Calculated properties

Ge2O8TiZr [Immm], external pressure of 2.5 GPa
functional: HSE06 hybrid DFT
lowest optical phonon at the zone centre (negative if imaginary): 75.14 cm⁻¹

CsSbSn [R3m]
functional: DFT (PBEsol)
shear modulus (Hill average): 13.58 GPa
Young's modulus (Hill average): 33.98 GPa
elastic constant C11: 41.15 GPa
elastic constant C12: 14.54 GPa
elastic constant C13: 12.38 GPa

CdHg3STe3 [Amm2], -0.8% isotropic strain within the (001) plane
functional: r2SCAN meta-GGA
remark: without LO-TO splitting
highest zone-center phonon frequency: 213 cm-1

SSe5VZr2 [Cm]
functional: HSE06+D3(BJ)
formation energy: -1.3 eV/atom

Rb3InP2 [Ibam]
functional: r2SCAN meta-GGA
calculated band gap: 0.9 eV

Al2InP2Sb [Cm]
functional: HSE06 hybrid DFT
hole mass (harmonic mean over directions): 0.229 m_e

Mg8SSeTe6 [Pm]
functional: PBEsol+D3(BJ)
formation energy: -0.9 eV/atom

Ca3NF3 [P21/m]
functional: PET-MAD-S 1.6 (machine-learned potential)
formation energy: -3.1 eV/atom

Mo2N2TiV [Imm2]
functional: DFT (PBEsol)
phonon-limited resistivity at 300 K: 30 μΩ cm

PbCd3Se2S2 [C2]
functional: r2SCAN meta-GGA
lowest optical phonon at the zone centre (negative if imaginary): 34.98 cm⁻¹
mean electronic relative permittivity: 6.321
long-wavelength refractive index (mean over directions): 2.514

La3Sb4Sc4Y [I4mm], shear strain of +1.8% between the [001] and [100] directions
functional: PET-MAD-S 1.6 (machine-learned potential)
energy relative to the unstrained cell: 0.776 meV/atom
shear stress: 0.492 GPa

CrH5KRb [Pmmm]
functional: PET-OMat-S (machine-learned potential)
remark: not the ground state
transverse speed of sound in a polycrystal: 2.354 km/s
elastic Debye temperature: 300.3 K

MgScZr [P3m1]
functional: PET-MAD-S 1.6 (machine-learned potential)
shear modulus (Hill average): 21.03 GPa
Young's modulus (Hill average): 55.55 GPa
elastic constant C11: 93.98 GPa
elastic constant C12: 35.94 GPa
elastic constant C13: 24.77 GPa
elastic constant C33: 105.9 GPa

Se6Sn2Ti [C2/m], [010] axis strained uniaxially by -3.6%
functional: DFT-LDA
remark: without LO-TO splitting
highest zone-center phonon frequency: 269 cm-1

Au2Ba2Sn [Immm], +3% isotropic strain within the (100) plane
functional: mBEEF
calculated band gap: 0.0 eV

HfMoSi [P-62m]
functional: r2SCAN meta-GGA
remark: doubtful
phonon-limited resistivity at 300 K: 122 μΩ cm

AlCuNb [P4/nmm]
functional: MACE-MPA-0 (machine-learned potential)
lowest optical phonon at the zone centre (negative if imaginary): 82.89 cm⁻¹

AlMnW [I4mm]
functional: WC
density of states within about 0.2 eV of the Fermi level: 0.428 states/eV per atom
mean Fermi velocity: 3.377 10⁵ m/s

Ta2V3Ni [R-3m]
functional: mBEEF
remark: doubtful: it includes the strain energy of another functional's geometry
formation energy: -0.1 eV/atom

CdPb4STe4 [R3m], shear strain of +1.2% between the [11-20] and [1-100] directions
functional: r2SCAN meta-GGA
remark: without LO-TO splitting
highest zone-center phonon frequency: 189 cm-1

H8PNF2 [F-43m]
functional: SevenNet-0+D3(BJ) (machine-learned potential)
volume: 7 Å³/atom

CdHg2SeTe2 [Cmc2_1]
functional: r²SCAN+D3(BJ)
formation energy: -0.3 eV/atom

Ru2NiAl3 [P-3m1], at 2.5 GPa
functional: DFT (PBEsol)
lowest optical phonon at the zone centre (negative if imaginary): 190.4 cm⁻¹

Cd3PbSeTe3 [Pmm2]
functional: HSE06 hybrid DFT
formation energy: -0.5 eV/atom

Cl4Pb [I-42m], external pressure of 1.5 GPa
functional: sX-LDA
lowest optical phonon at the zone centre (negative if imaginary): 68.88 cm⁻¹

Sc3Ru2Ga [P4/mmm]
functional: optB88-vdW
density of states within about 0.4 eV of the Fermi level: 0.488 states/eV per atom

At2KNaO6 [R3]
functional: r2SCAN meta-GGA
volume: 16 Å³/atom

Al2CoNi5 [I4/mmm]
functional: DFT (PBEsol)
volume: 11 Å³/atom

BiK2S3SeY [Pm]
functional: DFT (PBEsol)
bulk modulus: 42 GPa

AlPtZr [P-62m]
functional: PET-OMAD-S (machine-learned potential)
formation energy: -1.1 eV/atom

Pd3Sc2Sn2 [R3m]
functional: DFT (PBEsol)
volume: 19 Å³/atom

BaGaRh2 [R-3m]
functional: r2SCAN meta-GGA
density of states within about 0.2 eV of the Fermi level: 0.669 states/eV per atom
mean Fermi velocity: 3.864 10⁵ m/s
Drude plasma energy (mean over directions): 3.821 eV
Drude plasma energy (in the basal plane): 4.522 eV
resistivity times mean free path, ρλ (mean over directions): 16.96 10⁻¹⁶ Ω m²
resistivity times mean free path, ρλ (in the basal plane): 12.24 10⁻¹⁶ Ω m²